- CHCHCCHCHCHO* → CHCHCCHCHCO* + H* on Rh(100): optB88-vdW//rev-vdW-DF2 (remark: not checked against measurements) reaction energy (each species adsorbed separately) -0.42 eV
- In-Ga-O in the amorphous phase (In:Ga at. ratio 1:5), O atom (bonded to 3 Ga; 3.60 Å from the defect) at interstitial H (charge +1; as a hydroxyl; nearest metals Ga at 2.4 Å, Ga at 2.5 Å, Ga at 2.7 Å, Ga at 2.7 Å and In at 3.5 Å): r2SCAN (remark: not checked against measurements; a learned potential made the glass; includes a lasting rearrangement of the glass; without the cell's charged background, about 0.2 eV higher per unit of positive charge; with the core hole its sign may differ) initial-state O 1s binding-energy shift (relative to its element's mean in the defect-free film) 0.59 eV, initial-state O 1s binding-energy shift (relative to the same atom without the defect) -0.12 eV
- Ga-Zn-O in the amorphous phase (Ga:Zn at. ratio 1:1), Zn atom (bonded to 4 O; 3.97 Å from the defect) at an O vacancy holding one H (charge +1; as H on metal; the missing O was bonded to 2 Ga and 1 Zn; nearest metals Ga at 1.5 Å, Ga at 2.1 Å, Zn at 2.3 Å, Ga at 3.3 Å and Ga at 3.4 Å): LAK on r2SCAN geometries (remark: such values missed their lab check; a learned potential made the glass) quadrupole coupling C_Q of ⁶⁷Zn -26.3 MHz
- amorphous phase of In-Ga-Zn-O with 4:1:1 cation stoichiometry, O atom (bonded to 2 In and 1 Ga at 1.83 to 2.19 Å), pristine structure from quench run 7: r2SCAN with semicore states (remark: such values missed their lab check; a learned potential made the glass) quadrupole coupling C_Q of ¹⁷O 3.73 MHz
- InP (indium phosphide), P_In-H_i complex, charge +1, C3v symmetry, local vibrational mode: the 2nd highest of 9 found about its light atoms, a bend or wag of H across its bond to P, 2-fold degenerate: r2SCAN (remark: further local modes may be missing) share of the mode's kinetic energy (on the defect's H) 0.98
- p(2×2) asymmetric-dimer phase of bare Si(100), band of the Si-Cl stretch of Cl bonded to Si (2 modes per cell) at the reacting site after the step HfCl3* → HfCl2* + Cl* (earlier: HfCl4 dissociates at its bond to Cl), cell covering 1.2 square nanometres: PBEsol (remark: the product may have lower forms) harmonic wavenumber (intensity-weighted mean) 510 cm-1
- corundum (alumina), point defect Ca_Al, charge +2, spin 3/2, about C3 symmetry, nucleus: Al with 6 O at 1.82 to 1.99 Å, 3.25 Å from the atom with the most spin, mean of 3 alike: PBEsol on HSE06 geometries (remark: the ground state is unsure) quadrupole coupling eQVzz/h of ²⁷Al 2.80 MHz, net spin on the atom (in its Voronoi cell) -0.001 electrons
- CH3CCHCCH2* → CH2CCHC* + CH3* on Co/Si-terminated CoSi2(110): r2SCAN+rVV10//rev-vdW-DF2 (remark: not checked against measurements) reaction energy (each species adsorbed separately) 0.88 eV
- amorphous In-Zn oxide (In:Zn = 2:1), O atom (neighbours Zn at 1.88 Å (which has 4 O), Zn at 2.01 Å (5 O), In at 2.12 Å (6 O); 2.95 Å from the defect) at an O vacancy (charge +2; the missing O was bonded to 2 In and 1 Zn; nearest metals In at 2.1 Å, Zn at 2.4 Å, In at 3.0 Å, Zn at 3.0 Å and In at 3.2 Å), 1 eV broadening, energy scale calibrated to ZnO's measured peak: LAK with a full core hole on r2SCAN geometries (remark: such values missed their lab check; a learned potential made the glass; includes a lasting rearrangement of the glass) onset of the O K-edge absorption (where the cross-section reaches 0.25 Mb) 530.97 eV, centroid of the O K-edge absorption (over 528 to 548 eV) 538.44 eV, peak energy of the O K-edge absorption (1st of 3 peaks) 533.8 eV, peak energy of the O K-edge absorption (2nd of 3 peaks) 539.2 eV, peak energy of the O K-edge absorption (3rd of 3 peaks) 544.8 eV
- Al3Ru2 (I4/mmm, No. 139), Ru randomly substituted for Al, defect site fraction 6.0/100 overall, 10% on Al sites, spin-polarized with FM initial guess: PBEsol (remark: some moments ended antiparallel, which may not be the lowest order) mean size of an atom's magnetic moment 0.02 μB, largest size of an atom's magnetic moment 1.24 μB
- Co(CO) on the Al-precovered (13.2 atoms nm⁻²), Al/Co-terminated CoAl(110) surface, 0.91 nm² of surface per periodic cell: rev-vdW-DF2 (remark: this method missed its lab check on clean surfaces) formation energy (against Co(s), CH4(g), H2O(g) and H2(g)) -0.31 eV, change in adsorption energy from the clean surface (positive if weaker) -2.25 eV
- amorphous In-Ga-Zn oxide (In:Ga:Zn = 2:1:1), defect-free: r2SCAN with semicore states (remark: such values missed their lab check, which had only other elements; a learned potential made the glass) mean size of the quadrupole coupling C_Q of ¹¹⁵In (mean over 8 quenched samples) 215 MHz, mean size of the quadrupole coupling C_Q of ¹¹⁵In (lowest of 8 quenched samples) 198 MHz, mean size of the quadrupole coupling C_Q of ¹¹⁵In (highest of 8 quenched samples) 229 MHz, scatter (1σ) of the mean size of the quadrupole coupling C_Q of ¹¹⁵In (over 8 quenched samples) 11 MHz